Task: estimate the r2SCAN result for a (100) slab of Heusler Cu2ZrAl (ZrAl termination above 2 Cu).
Answer: work function 3.86 eV